Simulation summary

r2SCAN+U run on LiBeVO4 (lithium beryllium vanadium oxide) (space group I-4, No. 82) finished: incompressibility = 63 GPa
HSE06 run on Cs2Y10Ta2O21 (cesium yttrium tantalum oxide) (space group P2_1/m, No. 11) finished: calculated lowest direct bandgap = 4.36 eV
r2SCAN run on Ag-In compound Ag4In3 (space group I4/mmm, No. 139) finished: cell volume per atom = 20.0 Å³/atom
r2SCAN run on Y4Rh2N (yttrium rhodium nitride) (space group Fd-3m, No. 227) finished: ρ_calc = 6.86 g/cc, decomposition energy ΔE_d (compound minus competing phases) = 116 meV per atom, atomisation energy per atom = 5.58 eV atom⁻¹, density of states at the Fermi energy = 0.74 per eV per atom
r2SCAN run on Ta-Re compound TaRe2 (space group I4/mmm, No. 139), (116) facet finished: WF = 4.38 eV
r2SCAN run on (113)-oriented Ni7Pt4Zn2In3N2 surface (space group P4/mmm, No. 123), no spin finished: E_surf = 1.43 J/m2
r2SCAN+rVV10 run on Al7RuSi16O42(O2)3 (space group P1, No. 1) finished: cell volume per atom = 11.9 Å³/atom
r2SCAN run on Pb6Zr15N10 (lead zirconium nitride) (space group P-3m1, No. 164), (0001) facet (remark: on (0001), next to Pb) finished: dissociative adsorption barrier of gas-phase H2O (r2SCAN) = 1.87 eV, r2SCAN E_act for H2O_ads dissociation = 1.98 eV, energy of the H2O dissociation transition state with the r2SCAN functional = 1.87 eV, r2SCAN energy of H2O fragments coadsorbed on neighboring sites = 1.57 eV
PBEsol+U+V run on copper(II) chromate (CuCrO4) (space group Cmcm, No. 63), element: Cu finished: average Hubbard interaction ⟨U⟩ by the linear-response (LR) method = 9.69 eV, linear-response inter-site V averaged over the ligands = 1.20 eV, d character of the VBM (PBEsol+U+V) = 9 %
r2SCAN+rVV10 run on TaTe (tantalum telluride) (space group P4/nmm, No. 129), (001) facet finished: E_surf = 0.26 J/m2
r2SCAN run on W2NiPt3 (space group Pmma) finished: incompressibility = 305 GPa
HSE06 run on In7Ga16ReN24 (indium gallium rhenium nitride) (space group Pm, No. 6) (remark: the magnetic order is undecided) finished: net magnetic moment μ = 0.01 μB/atom
r2SCAN+U+rVV10 run on ilmenite-type TiSnO3 (space group R-3) finished: formation energy from the elements = -2.55 eV atom⁻¹
r2SCAN+U+rVV10 run on Ba3Ti2O7 (barium titanium oxide) (space group I4/mmm, No. 139) finished: mean surface energy of the equilibrium morphology = 0.89 J/m2, area fraction of the dominant facet family in the Wulff shape = 51 %, flatness of the equilibrium crystal shape = 1.89, degree of elongation of the equilibrium particle shape = 1, Wulff shape sphericity Ψ = 0.82, 5 nm particle formation energy = -3.264 eV atom⁻¹
r2SCAN run on (101)-oriented ordered WGe1.5Si0.5 surface (space group P-4m2, No. 115) finished: E_surf = 1.96 J/m2
r2SCAN+rVV10 run on BaLu4Sn4Se (space group Pmmn) finished: net magnetic moment μ = 0.00 μB/atom
r2SCANh run on Y12AuTa3O28 (space group P2) finished: formation energy from the elements = -3.47 eV atom⁻¹
G0W0 with spin-orbit coupling run on Ag2HgSiS4 (space group I-42m) finished: calculated bandgap energy = 1.57 eV
r2SCAN+rVV10 run on K2TaSe2 (space group P63/mmc) finished: exfoliation energy (E_exf) = 47.1 meV Å⁻², non-dispersion part of the exfoliation energy = 40.5 meV Å⁻²
a hydrogen-like model (on r2SCAN+rVV10's band mass) run on lithium indium oxide (LiInO2) (space group Fd-3m, No. 227), H_{i} (remark: a hydrogen-like estimate) finished: depth of the deepest CTL from the closest band edge (HSE06 hybrid functional) = 0.00 eV, interstitial H donor level below the CBM (HSE06) = 0.00 eV
r2SCAN run on SrLaCo2N2 (space group P42/nnm) finished: net magnetic moment μ = 0.00 μB/atom
r2SCAN run on SrZr4N5 (space group C2/m) finished: cell volume per atom = 13.0 Å³/atom
r2SCAN run on Pd-In compound Pd5In8 (space group Pm-3m, No. 221) finished: net magnetic moment μ = 0.00 μB/atom
r2SCAN run on YNi4Ge (yttrium nickel germanide) (space group Cmmm, No. 65) finished: ρ_calc = 7.99 g/cc, decomposition energy ΔE_d (compound minus competing phases) = -23 meV per atom, atomisation energy per atom = 4.91 eV atom⁻¹, density of states at the Fermi energy = 0.65 per eV per atom